{"compound": "ordered Mg0.8Zn0.2O", "space_group": "C2/m", "method": "GW (G0W0@r2SCAN)", "calculated band-gap energy [eV]": 6.48}
{"compound": "Br3PbRb", "space_group": "Pnma", "method": "HSE06", "calculated band-gap energy [eV]": 4.17}